r²SCAN+rVV10 predicts that GeSiSe3 (P-31m) has a CIELAB lightness of 65, a CIE a* of -1, a CIE b* of 4 and a metric chroma C*_ab of 4.
DFT (r2SCAN) predicts that LaCuW2O8 (P-1, no. 2) has an effective hole mass along a direction 22 degrees from the crystallographic b axis of 2.2 m_0 and a m_h* (21° from a) of 5.6 m_0.
DFT (r2SCAN) predicts that Ag6Se2S (C2/c, no. 15) has a band-gap shift per unit pressure of -156 meV/GPa, a calculated hydrostatic deformation potential of the gap (dE_g/dlnV) of 3.39 eV, a calculated dE_g^dir/d ln V of 3.39 eV and a bulk modulus under hydrostatic loading of 21.7 GPa.
DFT (r2SCAN) predicts that GdMnB4 (Pbam, no. 55) has a net magnetization of 0.8 μB per atom.